| Crystal | Space group | Functional | Calculated band gap [eV] |
|---|---|---|---|
| Cs2AgAuTe2 | P-6m2 | vdW-DF3-opt1 | 0.0 |